We ran PBEsol on the band of the Si-H stretch of SiH bonded to two Cl and Si (one mode per cell) at the reacting site after the step SiH2Cl2(g) → SiHCl2* + H* (at an adatom and the nearest rest atom (bare Si and bare Si)) on adsorbate-free Si(111)-2×2 surface with adatoms (supercell cross-section 1.5 nm²) (remark: not checked against measurements; the product may have lower forms) and found that its absolute IR intensity A per cell (E-field perpendicular to the surface) is 17 km/mol. We ran r2SCAN+rVV10 on the band of the Si-O stretch of OH bonded to Ru and Si (one mode per cell) at the reacting site after the step O-Ru(EtCp)* + N2H4 → O-Ru(NHNH2)* + EtCpH (earlier: Ru(EtCp)(dmpd) binds at O-H and loses dmpd as Hdmpd; dmpd = 2,4-dimethylpentadienyl) on α-cristobalite SiO$_{2}$(101) surface with 4.9 single silanol groups per nm² (supercell cross-section 1.6 nm²) (remark: not checked against measurements; the product may have lower forms) and found that its absolute IR intensity A per cell (E-field perpendicular to the surface) is 33 km/mol.